crystal & symmetry & system & method & remark & result \\
\hline
CaNbSi2O7 & C2, no. 5 & neutral hydrogen at an interstitial site (H_i), 33-atom cell & PBEsol+DMFT & - & largest lasting moment of a d shell in the paramagnet 0.926 μB; largest instantaneous moment of a d shell 1.500 μB \\
BaRh3Zn2 & P6/mmm, no. 191 & - & PBEsol+DMFT & - & largest lasting moment of a d shell in the paramagnet 0.147 μB; largest instantaneous moment of a d shell 1.093 μB; mass enhancement of the quasiparticles 1.293 \\
NiS2 & Pnnm, no. 58 & - & PBEsol+DMFT & - & largest lasting moment of a d shell in the paramagnet 0.440 μB; largest instantaneous moment of a d shell 1.123 μB; mass enhancement of the quasiparticles 1.832 \\
Ti2FeIr2PdAl2 & P-4m2, no. 115 & - & PBEsol+DMFT & - & largest lasting moment of a d shell in the paramagnet 0.678 μB; largest instantaneous moment of a d shell 1.791 μB \\
Mn2FeGe & P4/mmm & - & PBEsol+DMFT & - & largest lasting moment of a d shell in the paramagnet 2.131 μB; largest instantaneous moment of a d shell 2.733 μB \\
ZrTi2TaN4 & P2/m & C substituting for N (next to 2 Ta, 3 Ti and 1 Zr), 1 in 16 & PBEsol+DMFT & - & largest lasting moment of a d shell in the paramagnet 0.112 μB; largest instantaneous moment of a d shell 1.455 μB \\
L12 TiAl3 & - & magnesium incorporated on the titanium sublattice (MgTi), 1 in 8 & PBEsol+DMFT & - & largest lasting moment of a d shell in the paramagnet 0.181 μB; largest instantaneous moment of a d shell 1.668 μB \\
CaRuIrSi2 & I-4m2, no. 119 & - & PBEsol+DMFT & - & largest lasting moment of a d shell in the paramagnet 0.061 μB; largest instantaneous moment of a d shell 1.385 μB; mass enhancement of the quasiparticles 1.047 \\
BaAg2VS4 & I222, no. 23 & - & PBEsol+DMFT & - & largest lasting moment of a d shell in the paramagnet 1.280 μB; largest instantaneous moment of a d shell 2.009 μB; mass enhancement of the quasiparticles 2.188 \\
(100)-oriented Ti2Au3 surface & P4/nmm, no. 129 & 6.7 Å film & PBEsol+DMFT & - & largest lasting moment of a d shell in the paramagnet 1.202 μB; largest instantaneous moment of a d shell 1.953 μB; mass enhancement of the quasiparticles 1.794 \\
TiSi7C8 & Cm, no. 8 & - & PBEsol+DMFT & - & largest lasting moment of a d shell in the paramagnet 0.040 μB; largest instantaneous moment of a d shell 1.438 μB \\
BaCaMn2O5 & P4/mmm & - & PBEsol+DMFT & not the ground state & largest lasting moment of a d shell in the paramagnet 3.836 μB; largest instantaneous moment of a d shell 3.930 μB \\